Task: estimate the r²SCAN result for antipolar o-Hf₀.₅Zr₀.₅O₂ (Pbca) with 3.12% anion-site N doping compensated by V_O on 1.56% of O sites (coherent with the (001) plane of the polar phase at 0% biaxial strain, in its own most stable orientation, one SQS supercell (Hf₁₆Zr₁₆O₆₁N₂)) (remark: not checked against measurements).
Answer: shortest axis of the pseudocubic unit cell 5.053 Å, second-longest pseudocubic lattice parameter 5.088 Å and long-axis lattice parameter of the pseudocubic cell 5.262 Å

Task: estimate the HSE result for an As vacancy near the pseudomorphic In₀.₅Ga₀.₅As/InP(001) interface (9.6 Å from interface 2 on the In₀.₅Ga₀.₅As side, at a site with 2 Ga and 2 In nearest neighbours) (remark: one site in one model; shallow levels aren't counted).
Answer: defect charge q stable over the whole In₀.₅Ga₀.₅As bandgap 1 e

Q: What does HSE06-D3(BJ)//r2SCAN+rVV10 give for the reaction O-H* + (O)2HfCl2* → (O)3HfCl* + HCl (later ligand exchange; following O-H* + HfCl4 → O-HfCl3* + HCl and then O-H* + O-HfCl3* → (O)2HfCl2* + HCl; the grafted Hf is bonded to two O and one OH of the surface) on hydroxylated α-Al2O3(0001), with 15.3 bridging OH per nm² (1.37 nm² cell) (remark: not checked against measurements; may be largely strain)?
A: The ΔE_rxn (separated products) is 2.40 eV, the reaction energy ΔE before by-product desorption, products adsorbed is 1.97 eV and the ΔE_des of the gaseous product is 0.43 eV.

Q: What does optB88-vdW//rev-vdW-DF2 give for the reaction ZrCpCl3* + H* → ZrCl3* + CpH* on Al-terminated D023-ZrAl3(110) (remark: the same calculation in rev-vdW-DF2 missed its lab check; only an estimate, as no saddle converged)?
A: The activation energy relative to the separately adsorbed reactants is 1.86 eV.

Q: What does rev-vdW-DF2 give for atomic Cl adsorbed on Ru/Si-terminated CsCl-type RuSi(110) precovered with 14.4 Si per nm² (A = 0.97 nm²) (remark: this method missed its lab check on clean surfaces; the surface itself rearranges)?
A: The energy of adsorption (negative = exothermic) is -3.47 eV and the change in E_ads with respect to the pristine surface (positive = less strongly bound) is -0.43 eV.

Q: What does RPBE//r2SCAN+rVV10 give for the ligand transfer F* + Si(CH3)4 → CH3* + SiF(CH3)3, which hands CH3 to a top Ga atom (originally bonded to 3 N and 3 F) on GaN(0001):F (3 F per 4 top Ga) (cell area 1.40 nm²) (remark: not checked against measurements; the polar slab has an unscreened field)?
A: The E(most strongly bound state found) − E(separated reactants) is -0.99 eV.

Task: estimate the ωB97M-V/SMD//B3LYP-D4 result for the oxidation by aqueous H₂O₂ plus HF of the Si-Si back bond of Si(OH)F-Si on an edge of an H-capped Si10 cluster ((100) model) (3 additional explicit water molecules, 1 M preassociated etchant, stepwise oxidation) (remark: this method missed its lab check).
Answer: Gibbs free energy of the reactant complex relative to the separated reactants at 25 °C 27.5 kJ/mol, free energy of TS1 (Si–O formation with H transfer) relative to the isolated reactants at 25 °C 51.8 kJ/mol, Gibbs free energy of the intermediate (adduct) relative to the separated reactants at 25 °C 41.9 kJ/mol, relative Gibbs energy of TS2 at 25 °C (forming Si-O, breaking Si-Si and O-O, transferring H, separated reactants = 0) 63.3 kJ/mol and ΔG_PC relative to isolated reactants (T = 25 °C) -505.2 kJ/mol

Q: What does r²SCAN give for an O atom (bonded to 1 In and 3 Zn; 3.72 Å from the defect) at an O vacancy (charge +2; the missing O was bonded to 1 In, 1 Ga and 2 Zn; nearest metals Zn at 2.2 Å, Zn at 2.4 Å, Ga at 2.5 Å, In at 2.6 Å and Ga at 3.5 Å) in glassy InGaZnO₄ (remark: such values missed their lab check; a learned potential made the glass)?
A: The ¹⁷O quadrupole coupling constant (C_Q) is 3.46 MHz and the EFG tensor asymmetry is 0.32.

Q: What does r²SCAN give for a freestanding 0.44 nm (0001) film of NbSi₂ (P6₂22, no. 180) (number of atomic layers: 2, T: 300 K, transport axis: [101̄0]) (remark: not checked against measurements)?
A: The (σ/τ)/(σ/τ)_bulk at equal constant τ is 2.69.

Task: estimate the HSE06 on r2SCAN geometries result for an In atom (bonded to 5 O; 3.84 Å from the defect) (the higher in coupling of 2 such) at an O vacancy holding one H (charge +1; as H on metal; the missing O was bonded to 1 In and 2 Ga; nearest metals Ga at 1.6 Å, In at 2.1 Å, Ga at 2.1 Å, In at 3.5 Å and Ga at 3.7 Å) in amorphous In-Ga oxide (In:Ga = 1:1) (remark: such values missed their lab check, which had only other elements; a learned potential made the glass).
Answer: C_Q (e²qQ/h) of ¹¹⁵In 212 MHz

Q: What does ωB97M-V//ωB97X-D3(BJ) give for gaseous Cu(nacnac)(PF3) (name: (N,N'-dimethyl-2,4-pentanediiminato)(trifluorophosphine)copper) (remark: not checked against measurements)?
A: The IP_vert is 6.84 eV, the adiabatic ionization energy is 6.66 eV, the electron affinity (adiabatic) is 0.04 eV and the anion VDE is 2.70 eV.

Q: What does r2SCAN+rVV10 give for PH₃ on clean Nb(110) (intact molecule, surface coverage 0.81 nm^-2) (remark: partly dissociated, with a bond stretched by over 18%; at best metastable, as a reacted form is lower in r2SCAN+rVV10)?
A: The shortest P-Nb bond length between adsorbate and surface is 2.49 Å, the shortest H-Nb bond length between adsorbate and surface is 1.91 Å and the largest-magnitude change in P-H bond length on adsorption (signed) is 0.257 Å.

Q: What does TASK on r2SCAN geometries give for AlN (space group P63mc) doped with 1.3×10²¹ cm⁻³ S (2.78% of the N sublattice) (periodic array of neutral dopants, undoped r2SCAN lattice, site symmetry m, no SOC) (remark: not checked against measurements)?
A: The E_V(doped) − E_V(undoped) with the host cores aligned is -0.037 eV, the valence-band-edge spectral weight after doping is 97 %, the S-projected weight of the valence-band edge is 2.8 %, the VBM exchange splitting ΔE_ex (minority − majority) is 0.015 eV, the ΔE_C on doping (host-core aligned) is 0.011 eV and the CBM spectral weight is 77 %.

Q: What does RPBE on r2SCAN geometries give for Zn_Pd substitutional defect in amorphous Pd₈₀Si₂₀ (average over sites) (remark: the same calculation in r2SCAN missed its lab check; a learned potential made the glass; some hops end in hardly any well; only 2 sites gave a value; sites were chosen for an easy hop of the host's atom)?
A: The relative activation energy for vacancy hopping vs Pd (barrier difference less binding) is -0.18 eV.

Task: estimate the HSE result for a pair made of substitutional N on the C site and substitutional O on the C site in 4H-SiC (C h site and C k site, spin polarization 1 μB at q=0, 0 μB at q=-1, metastable atomic arrangement at q=0) (remark: one charge is never the lowest (negative U); it has rearranged away from the named sites).
Answer: mass-weighted atomic displacement between the relaxed 0 and -1 charge states 4.46 amu^½ Å and ΔR_max between charge states 0 and -1 0.90 Å

Q: What does r2SCAN+rVV10 give for a freestanding ZnO thin film with (0001) orientation and 6 cation layers derived from the wurtzite structure (P63mc) (2×2 supercell, 2 OH⁻ adsorbed on the positive surface and as many H⁺ on the negative surface per 36 Å² cell) (remark: not checked against measurements)?
A: The interlayer spacing between cation layers 1 and 2 (numbered from the positively polarized surface) is 2.623 Å, the interlayer spacing between cation layers 2 and 3 (numbered from the positively polarized surface) is 2.604 Å, the interlayer spacing between cation layers 3 and 4 (numbered from the positively polarized surface) is 2.609 Å, the interlayer spacing between cation layers 4 and 5 (numbered from the positively polarized surface) is 2.609 Å and the interlayer spacing between cation layers 5 and 6 (numbered from the positively polarized surface) is 2.615 Å.

Q: What does r2SCAN+rVV10 give for non-centrosymmetric orthorhombic Pca21 HfO₂ with Se on 3.12% of the anion positions (mechanically free, Hf₃₂O₆₂Se₂ cell, lowest of the unconstrained pathways found for reversing the polarization of 32 formula units) (remark: not checked against measurements; the path passes a structure below both polar states)?
A: The barrier height for polarization switching is 30.3 meV per formula unit.

Q: What does RPBE+D4 give for magnesium at the coincidence interface joining Rh(111) to a graphene bilayer (1 solute atom/0.81 nm², supercell matching 13:16 surface cells, rotation θ = 13.9°, ε(graphene) = -1.6%, -1.6%) (remark: the same calculation in r2SCAN missed its lab check; an idealized interface, with no sites tried inside the graphene; its dispersion energy is unsure; its electronic state is unsure)?
A: The change in Griffith work of interfacial separation per solute atom (Rice-Wang, negative if embrittling), solute on the rhodium fracture surface is -0.23 eV.

Task: estimate the RPBE on r2SCAN geometries result for Na diffusing by the vacancy mechanism in NbAl₃ (I4/mmm, no. 139) (substituting for Al, as a complex with a vacant Al site) (remark: not checked against measurements).
Answer: solute–vacancy binding energy (positive = attractive) -0.09 eV

Q: What does ωB97M-V/C-PCM//B3LYP-D4 give for Sb(OH)₂-OSb(OH)₂ + H₃PO₄ in water, Sb-O bond cleavage (cluster model of the native oxide of an III-V compound of Sb) (with 3 extra explicit water molecules and 1 M etchant, via an associative route) (remark: this method missed its lab check)?
A: The Gibbs free energy of the reactant complex relative to the separated reactants at 25 °C is 12.2 kJ/mol.

Q: What does r2SCAN + transition-state theory with r2SCAN vibrations give for MoSi₂ (I4/mmm, no. 139) (off-stoichiometric, +0.2 at.% Mo) (remark: this method missed its lab check on diffusion in compounds; may not be converged with the cell's size; a lower path may exist)?
A: The E_a of the formula-unit net-transport diffusivity (not tracer) at 300 °C, ⊥ c is 1.50 eV, the common logarithm of the basal-plane net-transport diffusivity (not the tracer value) of whole formula units in cm²/s at 100 °C is -23.6, the common logarithm of the basal-plane net-transport diffusivity (not the tracer value) of whole formula units in cm²/s at 300 °C is -16.4, the common logarithm of the basal-plane net-transport diffusivity (not the tracer value) of whole formula units in cm²/s at 400 °C is -14.5, the D_0,⟂c(formula unit), net transport, not tracer is 0.0005 cm²/s and the ΔV* of the net-transport diffusivity of whole formula units (not tracer), in the basal plane is 0.59 atomic volumes.

Task: estimate the r2SCAN+rVV10 on r2SCAN geometries result for cleavage along a (100) plane doped with Au at Mo sites in Mo (Im3̄m, no. 229) (2.52 Au atoms/nm² (1 per 4 primitive surface cells), charge-neutral supercell, cleaved between atomic layers 1.58 Å apart) (remark: the same calculation in r2SCAN missed its lab check; r2SCAN probably overstates the clean faces' magnetism).
Answer: segregation energy per Au atom from the bulk to the relaxed fracture surface (negative for an embrittler) -2.74 eV and relaxed (W_sep − W_sep,pure)/W_sep,pure -14.8 %

Q: What does r2SCAN+rVV10 on rev-vdW-DF2 geometries give for an ordered monolayer of the phosphonic acid C4H11O3P (R-PO(OH)2 → RPO3H* + ½ H2, R = butyl) on bare WC(0001), ending in W (3.9 molecules per nm², 2 per cell) (remark: not checked against measurements)?
A: The reaction energy per molecule relative to the uncoated surface and gas-phase molecules (negative = favorable) is -3.06 eV and the work function of the surface without the monolayer is 5.15 eV.

Q: What does r2SCAN with half a core hole give for an O atom (neighbours Ga at 1.89 Å (which has 4 O), Ga at 1.91 Å (4 O), Ga at 1.96 Å (5 O); 2.47 Å from the defect) at an O vacancy (charge +2; the missing O was bonded to 3 Ga; nearest metals Ga at 2.2 Å, Ga at 2.2 Å, Ga at 2.8 Å, Ga at 3.3 Å and Zn at 3.4 Å) in a-GaZnO (Ga:Zn = 2:1) (broadening = 1 eV, energy calibrated to expt. ZnO peak) (remark: such values missed their lab check; a learned potential made the glass; includes a lasting rearrangement of the glass)?
A: The oxygen K-edge XAS onset (0.25 Mb cross-section threshold) is 532.09 eV, the O K-edge absorption centroid position in the 528–548 eV window is 539.45 eV, the E_peak (O K-edge XAS, peak 1 of 3) is 534.6 eV, the absorption peak position E_peak at the O K edge (peak 2 of 3) is 538.1 eV and the O K-edge absorption peak energy (3rd of 3 peaks) is 542.2 eV.

Task: estimate the RPBE//r2SCAN+rVV10 result for the removal of one surface atom as CF(g) on diamond(111), with one H on each top C atom, after replacing 4.6 H per nm² by F (0.88 nm² cell) (remark: not checked against measurements; an upper bound).
Answer: removal energy at the easiest site found, with any ligands taken from the surface 8.85 eV

Q: What does optB86b-vdW on r2SCAN geometries give for substitutional Ca on the Ru site in RuTi (Pm3̄m, no. 221) (remark: not checked against measurements; may not be converged with the cell's size)?
A: The heat of solution of calcium (references: bulk Ca and bulk Ru) is 4.41 eV.

Task: estimate the LAK on r2SCAN geometries result for anatase TiO₂:H (I41/amd) with H_O on 3.12% of O sites, 1.8×10²¹ cm⁻³ (periodic charge-neutral doping, pristine r2SCAN lattice constants, SOC not included) (remark: not checked against measurements).
Answer: number of conduction-band electrons per donor 1

Task: estimate the PBEsol on HSE06 geometries result for Hf on Al's site next to interstitial H in wurtzite AlN (P63mc) (charge -1, spin 1/2, about C1 symmetry, nucleus: Al with 4 N at 1.87 to 1.90 Å, 5.25 Å from the atom with the most spin).
Answer: aluminum-27 nuclear quadrupole coupling eQV_zz/h 2.09 MHz and Voronoi atomic spin population ρ 0.011 electrons

Task: estimate the HSE06-D3(BJ)//r2SCAN+rVV10 result for the reaction AlCl3 → AlCl2* + Cl* (dissociative adsorption) on clean anatase TiO₂ (101) surface (simulation cell of area 1.16 nm²) (remark: not checked against measurements).
Answer: reactant adsorption energy (negative if bound) -2.86 eV, reaction energy relative to the separated reactants -2.77 eV and reaction energy from the separated reactants to the product, at the best site found -2.91 eV

Q: What does HSE give for interstitial O near the interface of amorphous Al2O3 on amorphous In3GaZn2O8 (5.6 Å into the amorphous Al2O3 from interface 1, bonded to 1 Al + 1 O at charge 0, bonded to 3 Al at charge -2) (remark: one site in one model; this method missed its lab check; includes rebonding)?
A: The ΔQ between the relaxed geometries of charge states 0 and -2 is 11.7 amu^½ Å.

Task: estimate the r2SCAN+rVV10 result for 12.5 cat.% La-doped HfO₂ in the m-phase (P21/c) with 3.12% of its O sites vacant for charge balance and the dopants progressively filling adjoining cation layers perpendicular to the b direction of the ferroelectric cell (variable-cell relaxation to zero stress, Hf₂₈La₄O₆₂ supercell) (remark: not checked against measurements).
Answer: average high-frequency dielectric constant ε_∞ 4.55

Task: estimate the rev-vdW-DF2 result for solid Tb(C5Me5)2(allyl) (molecular crystal, space group I4̄, Z = 4 in the primitive cell) (remark: this method missed its lab check on differences between like compounds; this functional's sublimation energies depend on the pseudopotentials).
Answer: static-lattice sublimation energy 129.2 kJ/mol, heat of sublimation at 298 K (approximated as static energy − 2RT) 124.2 kJ/mol, negative of the intermolecular contribution to the lattice energy (−U_inter) 133.1 kJ/mol and intramolecular energy change on going from the crystal conformation to the relaxed gas-phase conformation -3.9 kJ/mol